clean Mo(110), ordered monolayer of the carboxylic acid C5H10O2 (R-COOH → RCOO* + ½ H2, R = butyl) by optB88-vdW on rev-vdW-DF2 geometries (remark: this kind of calculation missed its lab check; at one density or more, a carboxylate has bent over, and binds through its carbon too) → most favourable monolayer density in terms of energy per molecule (of 3.58, 4.09 and 4.77) 3.58 molecules/nm²
gas-phase dissociative electron attachment e⁻ + nBuNH2 → nBu + NH2⁻, parent molecule: butylamine by B2GP-PLYP-D3(BJ)//ωB97X-D3(BJ) (remark: not checked against measurements) → thermodynamic threshold energy at 0 K 2.86 eV
amorphous HfO2, reaction Hf-O + NH3 → Hf-NH2 + H-O of one molecule with one Hf-O bond, at one 3.55 Å bond picked for a low transition state, with the attacked Hf bonded to 6 O, and the leaving O to 3 Hf at angles of 85°, 95° and 126° to the bond by r2SCAN+rVV10 (remark: barely checked against measurements; a learned potential made the glass; other bonds change too; probably about 0.2 eV too low, to judge by coupled cluster on molecules; the search is unsure in glasses with a metal; the attacked bond doesn't fully break; counted from a lower form of the glass) → TS energy (relative to the isolated molecule and bare glass) 0.60 eV
amorphous Al2O3 surface with an OH density of 7.2 nm⁻², reaction OH* + PhSH → SPh* + H2O (PhSH = benzenethiol), supercell area of 1.11 nm² by r2SCAN+rVV10 (remark: not checked against measurements; one patch of a glass that a learned potential made; the slab has a lower form) → ΔEr for forming the adsorbed products from the non-interacting reactants -0.49 eV, reaction energy including product desorption, relative to the separated reactants 0.01 eV, overall energy change from isolated reactants to isolated products (with annealing of the surface) -0.12 eV, energy of desorption of the volatile product 0.50 eV
the gas-phase reaction AsH2(OEt) → AsH + EtOH by transition-state theory on ωB97M(2)//PBE0-D3(BJ) (remark: not checked against measurements; the products need a change of spin) → base-10 logarithm of the high-pressure limiting rate constant (in s⁻¹) at 200 °C -10.1, base-10 logarithm of the high-pressure limiting rate constant (in s⁻¹) at 300 °C -5.9, base-10 logarithm of the high-pressure limiting rate constant (in s⁻¹) at 400 °C -3.0
monoclinic IGZO (InGaZnO4) in P2/m, fluorine–tin complex (F_i–Sn_Ga), Ga and Zn ordered in rows, charge 0, atom: Sn with 5 O at 2.01 to 2.14 Å and 1 F at 2.03 Å, part of the defect by r2SCAN ΔSCF (remark: such values missed their lab check, which had only other elements) → Sn 3d XPS chemical shift vs. Sn on the Ga site (q = +1) -0.56 eV, initial-state contribution to the Sn 3d core-level shift relative to substitutional Sn on the Ga site in charge state +1 -0.61 eV, final-state component of the Sn 3d CLS (vs. Sn_Ga with q = +1) 0.05 eV
process GaOI(g) + e⁻ → GaI(g) + O⁺(g) + 2e⁻ by r2SCAN-D4//ωB97X-D3(BJ) (remark: not checked against measurements) → thermodynamic threshold energy at 0 K 17.11 eV
clean p(2×2)-reconstructed Ge(100) surface with asymmetric dimers, PH3 adsorbed, 1.28 nm² slab cell, gas phase at 10 Pa by transition-state theory on rev-vdW-DF2//r2SCAN+rVV10 (remark: this method missed its lab check on desorption) → log10 of the equilibrium fractional coverage of the molecular (non-dissociated) precursor state at 250 °C, ignoring its reactions -4.0
cubic boron nitride, vacancy–vacancy complex (VN–VB), global-minimum configuration found for each charge state by DFT-HSE06 (remark: it may have changed its form; not checked against measurements) → ε(-1/-2) − E_VBM at -2% (001) biaxial strain, lowest-energy orientation 2.919 eV
amorphous Ga-Zn oxide (Ga:Zn = 1:2), Zn atom (neighbours O at 1.89, 2.01, 2.07 and 2.14 Å; nearest metal Zn at 2.79 Å; 2.21 Å from the defect) at an O vacancy (charge +1; the missing O was bonded to 2 Ga and 1 Zn; nearest metals Ga at 1.7 Å, Ga at 1.7 Å, Zn at 2.2 Å, Zn at 2.7 Å and Zn at 3.6 Å) by LAK on r2SCAN geometries (remark: not checked against measurements; a learned potential made the glass; the isotropic part lacks core polarization; this form is never the stable one in HSE06) → a_iso(⁶⁷Zn) -9.5 MHz, smallest-magnitude ⁶⁷Zn A-tensor principal component -6.8 MHz, principal ⁶⁷Zn hyperfine coupling constant of intermediate magnitude -9.9 MHz, ⁶⁷Zn hyperfine tensor eigenvalue of greatest magnitude -11.7 MHz
substitutional Zr at the Ni site of the Σ5 (210)[001] symmetric tilt grain boundary in CsCl-type NiAl, Ni-site substitution, d = 0.5 Å from the GB plane, GB area per solute 0.73 nm² by DFT-r2SCAN (remark: not checked against measurements; the solute has traded sites with a host atom; the solute relaxes over 1 Å off that site) → solute binding energy relative to a substitutional site in bulk NiAl, negative if bound -2.91 eV
monoclinic (P21/c) Hf0.5Zr0.5O2 with Sc on 6.25% of the cation sites, compensating vacancies on 1.56% of the O sites and uncompensated vacancies on 3.12% of the O sites, stress-free, one quasi-random Hf15Zr15Sc2O61 cell by r2SCAN+rVV10 → Sc effective coordination number 5.7, mean bond distance of Sc to its bonded neighbours 2.113 Å, Hf effective coordination number 6.3, mean bond distance of Hf to its bonded neighbours 2.119 Å, Zr effective coordination number 6.5, mean bond distance of Zr to its bonded neighbours 2.136 Å
β-Ga2O3 in C2/m, Ta on Ga's site, on the 4i site with 6 O neighbours at a mean 2.00 Å by DFT-r2SCAN → minimum Ta–O interatomic distance in charge state +2 1.93 Å, tantalum displacement from the lattice site in the +2 charge state 0.07 Å, minimum Ta–O interatomic distance in charge state +1 1.96 Å, tantalum displacement from the lattice site in the +1 charge state 0.05 Å
α-cristobalite SiO2(101) slab with single (Q3) silanols at a coverage of 4.9 nm⁻², surface O atom (bonded to Si, and to Zr of the adsorbate; 0.3 Å below the adsorbate-free surface's top heavy atom) beside the adsorbed product of the step O-Zr(NEtMe)3* + H2O → O-Zr(NEtMe)2(OH)* + HNEtMe (earlier: Zr(NEtMe)4 binds at O-H and loses NEtMe as HNEtMe), coverage = 0.61/nm2 by r2SCAN on r2SCAN+rVV10 geometries (remark: the product may have lower forms) → Bader charge on O in the ground state -1.50 e, O Bader charge (core-hole state, incl. hole charge) -0.85 e
Si:HfO2 in the antipolar Pbca phase, 6.25 cation% Si, +3% biaxial strain relative to the polar phase's (001) plane, lowest-energy orientation for this phase, one Hf30Si2O64 SQS cell by r2SCAN+rVV10 (remark: not checked against measurements) → smallest of the three pseudocubic lattice parameters 4.866 Å, second-longest pseudocubic lattice parameter 5.137 Å, maximum pseudocubic lattice parameter 5.428 Å
a-Si3N4 surface bearing 4.3 NH2 groups and 4.3 NH groups per nm², Hf(NO3)4 adsorbed on a full inhibitor layer of acetylacetone (enol) (bound by Hacac + NH2* → C5H7O2* + NH3; 3.4 per nm²), less one molecule per cell,, supercell area of 1.16 nm² by transition-state theory on ωB97M-V//r2SCAN+rVV10 (remark: not checked against measurements; one patch of a glass that a learned potential made; the slab has a lower form; with estimated vibrations) → Ea(molecular desorption, 250 °C) in the Arrhenius rate law 1.59 eV, 150 °C rate constant for desorption as the intact molecule, as log10(k/s⁻¹) 1.6, 250 °C rate constant for desorption as the intact molecule, as log10(k/s⁻¹) 5.2, 350 °C rate constant for desorption as the intact molecule, as log10(k/s⁻¹) 7.7
gaseous Os(PF3)4 by PBE0-D3(BJ) → S–T gap (positive when the singlet is lower) 29.9 kJ mol⁻¹
bcc iron in Im-3m, manganese on a lattice site (MnFe) by RPBE (remark: this method missed its lab check) → diagonal component of the isotropic elastic dipole tensor, P11 = P22 = P33 (positive for lattice expansion) 4.2 eV
amorphous In-Zn mixed oxide with a molar In-to-Zn ratio of 1:2, In atom (bonded to 5 O; to 6 O without the defect; 2.56 Å from the defect) at an O vacancy (charge +2; the missing O was bonded to 2 In and 2 Zn; nearest metals In at 2.2 Å, Zn at 2.3 Å, Zn at 2.4 Å, In at 2.6 Å and Zn at 3.4 Å) by DFT-r2SCAN (remark: not checked against measurements; a learned potential made the glass; includes a lasting rearrangement of the glass; without the cell's charged background, about 0.2 eV higher per unit of positive charge; with the core hole its sign may differ) → In 1s XPS binding energy shift (initial-state approximation) referenced to the mean of all In sites in the defect-free film 0.23 eV, In 1s binding energy shift without final-state effects, relative to the same atom in the absence of the defect 0.43 eV
gaseous Al2(NiPr2)2H4 in the saturated vapor over solid Al2(NiPr2)2H4, molecular crystal, space group C2/c, Z = 2 in the primitive cell by PBE0-D4//rev-vdW-DF2 (remark: the same calculation in rev-vdW-DF2 missed its lab check on differences between like compounds; melting and decomposition are ignored; this method overstates metal-organics' vapor pressures, on average over tenfold; a very soft mode may overstate the entropy and pressure) → vapour-phase mole fraction at the temperature where the vapour pressure reaches 1 Torr 1
bare RuAl(110) surface, surface Ru atom (bonded to H, 6 Al and 4 Ru, and to Si of the adsorbate; 0.1 Å above the adsorbate-free surface's top heavy atom; one of 2 alike) beside reacted SiH2(NMe2)2 (split into C4H12N2Si (on Al and Ru) and 2 × H (on Ru)), coverage = 1.00/nm2 by r2SCAN ΔSCF on r2SCAN+rVV10 geometries (remark: its lab check passed, but had no case like this; other products may be lower) → XPS chemical shift of Ru 3d5/2 from the substrate component 0.24 eV, initial-state Ru 3d5/2 chemical shift referenced to the substrate signal 0.16 eV, screening component of the substrate-referenced ruthenium 3d5/2 binding-energy shift 0.08 eV
monoclinic zirconium dioxide in P21/c, vacancy–vacancy complex (VZr–VO), global-minimum configuration found for each charge state by DD-r2SCAN (remark: not checked against measurements) → ΔV_rel (q = -3, EF = EV) 9.3 Å^3, relaxation volume at charge -3, Fermi level at the bottom of the conduction band 8.4 Å^3
vapor-phase conversion of SiHCl3 and CH3 into SiCl3 and CH4 by an abstraction mechanism by PW6B95-D3(BJ)//ωB97X-D3(BJ) (remark: the same calculation in ωB97M-V missed its lab check on activation energies) → 298 K activation enthalpy for the doublet channel measured from the separated-reactant asymptote 11.7 kJ mol⁻¹
gas-phase reaction CH3C(O)OH + cyclo[NHSiH2NHSiH2] → CH3C(O)OSiH2NHSiH2NH2, second reactant: a molecular model of a silazane ring of two Si; surface modeled: silicon nitride by CCSD(T)//ωB97X-D3(BJ) (remark: not checked against measurements; a structure keeps a stray imaginary mode) → H(TS) − H(separated reactants) at 298 K on the singlet (S = 0) surface -21.4 kJ mol⁻¹